compound, system, theory, remark, result
"hydroxylated monoclinic HfO2(-111), with 2.3 terminal OH and 2.3 bridging OH per nm²", "N atom (bonded to 2 H and C, and to Hf of the surface; donating an H bond to O) of intact adsorbed BuNH2, coverage 0.76 per nm²", r2SCAN ΔSCF on r2SCAN+rVV10 geometries, not checked against measurements, core-level N 1s binding-energy shift (relative to N bonded to 2 H and C in gaseous BuNH2) -0.20 eV; initial-state part of the N 1s shift (relative to N bonded to 2 H and C in gaseous BuNH2) 1.49 eV; final-state (screening) part of the N 1s shift (relative to N bonded to 2 H and C in gaseous BuNH2) -1.69 eV
hydroxylated α-Al2O3(0001) (15.3 bridging OH/nm²), "C atom (bonded to H, O and 2 C; one of 4 alike) of intact adsorbed Hf(OiPr)4, coverage 0.73 per nm²", r2SCAN on r2SCAN+rVV10 geometries, -, "ground-state QTAIM charge of C 0.53 e; Bader charge on C in the core-hole state, including the charge of the hole -0.56 e; adsorbate Bader electron gain in the core-hole state (overstates charge transfer) 0.09; spread of the C 1s initial-state shifts across like atoms (highest minus lowest) 0.29 eV"
gaseous AlH(SiH3)⁺, "singlet, cation of: hydrido(silyl)aluminium", ωB97X-D3(BJ), -, center-to-ligand Al-H separation 1.560 Å; r(Al-Si) 2.444 Å; bond angle ∠(H–Al–Si) 180 degrees
electron-attachment-induced fragmentation of vapor-phase WO2(NH2) into WO(NH2)⁻ and neutral O, -, PBE0-D3(BJ)//ωB97X-D3(BJ), not checked against measurements; a ground state's spin is unsure, reaction threshold energy from thermochemistry at 0 K 6.23 eV
reaction Mo(C6H6)* + O* → Mo(cyclo[CCHCHCHCHCH])* + OH* on Mo(110), -, harmonic transition-state theory on rev-vdW-DF2, this method missed its lab check on barriers, "lg(k_f/s⁻¹) at 200 °C, site-normalised, unit coverages -2.3; lg(k_f/s⁻¹) at 300 °C, site-normalised, unit coverages 0.4; lg(k_f/s⁻¹) at 400 °C, site-normalised, unit coverages 2.2; log10 k_b (s⁻¹ per site, unit coverages) at 300 °C 6.7"
a free-standing (001) film of 6 cation layers cut from monoclinic (P21/c) ZrO2, "at -1.5% biaxial strain, bare", PBEsol on r2SCAN+rVV10 geometries, not checked against measurements, "surface energy (mean of both faces, relative to the equally strained crystal) 1.49 J/m^2; total energy minus that of the strain-free bulk P21/c structure 417.8 meV per cation; bulk energy difference ΔE (equally strained parent crystal minus unstrained monoclinic P21/c) 13.8 meV per cation; absolute vacuum-level difference between the two surfaces 0.00 eV"
N_O in amorphous In-Ga-Zn-O (In:Ga:Zn = 3:2:1), "at an O site originally bonded to Ga at 1.85 Å, Ga at 1.97 Å, In at 2.25 Å, In at 2.63 Å", r²SCAN, "a learned potential made the glass; not checked against measurements, and a related check on crystals missed; a single hole may be bound too weakly; one site in one model", (0/+1) thermodynamic transition level below the conduction band edge 1.24 eV; (0/+1) thermodynamic transition level above the valence band edge 0.21 eV
amorphous ternary oxide containing indium and zinc in a mole ratio of 1 to 3, "Zn atom (bonded to 4 O; 3.15 Å from the defect) at an O vacancy holding two H (charge 0; as two H on metals; the missing O was bonded to 2 In and 2 Zn; nearest metals Zn at 1.9 Å, Zn at 2.3 Å, In at 2.4 Å, In at 2.6 Å and Zn at 2.7 Å)", HSE06 on r2SCAN geometries, such values missed their lab check; a learned potential made the glass; includes a lasting rearrangement of the glass, ⁶⁷Zn C_Q 20.8 MHz